Calculations on Sc<sub>4</sub>Co<sub>2</sub>NiIr (space group R-3m, no. 166) with r2SCAN yield a m(Co) of 1.35 Bohr magnetons, a m(Ni) of 0.56 Bohr magnetons and a m(Ir) of 0.18 Bohr magnetons.
With r2SCAN+U, we obtain for K3ZnNi2F9 (space group P-3m1) a separation of the two highest valence bands in the VBM spin channel of 0.00 eV.
Calculations on LaY<sub>2</sub>Ni<sub>9</sub> (space group R-3m, no. 166) with r2SCAN yield a density of states at the Fermi energy of 0.81 per eV per atom.
With r2SCAN+rVV10, we obtain for CoPt<sub>3</sub>Te<sub>8</sub> (space group C2/m, no. 12) a cobalt electric field gradient (V<sub>zz</sub>) of 2.05 ×10²¹ V/m², a (V<sub>xx</sub> − V<sub>yy</sub>)/V<sub>zz</sub> at the Co site of 0.20, a modulus of the cobalt nuclear quadrupole coupling e²Qq/h of 20.8 MHz and a highest zero-field quadrupole resonance frequency of the Co nuclei of 4.44 MHz.
Calculations on SrCaNi<sub>2</sub>As<sub>2</sub> (space group P-3m1, no. 164) with r2SCAN yield a Sr 4d PDOS at E<sub>F</sub> (states/eV/Sr atom) of 0.24, a Ca 3d PDOS at E<sub>F</sub> (states/eV/Ca atom) of 0.23, a Ni 3d PDOS at E<sub>F</sub> (states/eV/Ni atom) of 1.12, an As 4s PDOS at E<sub>F</sub> (states/eV/As atom) of 0.018 and an As 4p PDOS at E<sub>F</sub> (states/eV/As atom) of 0.54.
Calculations on omega-FeCu<sub>2</sub>Al<sub>7</sub> with r2SCAN yield a lightness in the CIE L*a*b* color space of 82, a CIE 1976 a* coordinate of 1, a b* value of -2 and a chroma in the CIE L*a*b* colour space of 2.
Calculations on Y<sub>3</sub>Pt<sub>2</sub>Au (space group Cmmm, no. 65) with r2SCAN yield an average QTAIM charge of Y of 1.75 e, an average QTAIM charge of Pt of -1.85 e and an average QTAIM charge of Au of -1.55 e.
With r2SCAN, we obtain for Ca<sub>2</sub>Cu<sub>3</sub>As<sub>4</sub> (space group Ibam, no. 72) a ρλ product along the least favorable axis of 32.4 ×10⁻¹⁶ Ω m².
With r2SCAN+rVV10, we obtain for TlH<sub>4</sub>Cl (space group C2/m, no. 12) a number of 6s electrons per thallium atom in filled states of 2.0, a band center ε_6s − E<sub>VBM</sub> of occupied Tl states of -3.64 eV, a number of 6p electrons per thallium atom in filled states of 0.7, a number of 1s electrons per hydrogen atom in filled states of 1.0, a band center ε_1s − E<sub>VBM</sub> of occupied H states of -5.58 eV and a number of 3p electrons per chlorine atom in filled states of 5.5.
Calculations on Zr<sub>2</sub>Ni<sub>2</sub>AlSb (space group I-42d, no. 122) with r2SCAN yield a zirconium electric field gradient (V<sub>zz</sub>) of -3.12 ×10²¹ V/m², a (V<sub>xx</sub> − V<sub>yy</sub>)/V<sub>zz</sub> at the Zr site of 0.90, a modulus of the zirconium nuclear quadrupole coupling e²Qq/h of 13.3 MHz, a highest zero-field quadrupole resonance frequency of the Zr nuclei of 3.57 MHz, a nickel electric field gradient (V<sub>zz</sub>) of -3.71 ×10²¹ V/m² and a (V<sub>xx</sub> − V<sub>yy</sub>)/V<sub>zz</sub> at the Ni site of 0.94.
Calculations on K<sub>2</sub>AgI<sub>4</sub> (space group P2<sub>1</sub>/m, no. 11) with r2SCAN+rVV10 yield a mean K Bader volume of 22.2 Å^3, a mean Ag Bader volume of 23.3 Å^3 and a mean I Bader volume of 49.7 Å^3.
Calculations on CoNi<sub>5</sub> (space group P4/mmm, no. 123) with r2SCAN yield a shear elastic modulus of 107 GPa, a tensile modulus of 276 GPa, a ν of 0.29, a theoretical density of 9.26 g/cc, an inverse volume compressibility of 223 GPa and a universal anisotropy of 1.1.